DFT results

(0001)-oriented wurtzite AlN between short-circuited (110)-oriented MoSi2 electrodes, 8 cation planes thick, tetragonal MoSi2 strained to fit the film, abrupt single-domain model, polarized from bottom to top, with one N moved from the film's outermost layer into the electrode at the top interface, one per 75 Å², neutral cell by r2SCAN+rVV10 (remark: not checked against measurements; an electrode reconstructed; includes the electrode's rearranging) -> energy to move that N into the electrode 4.85 eV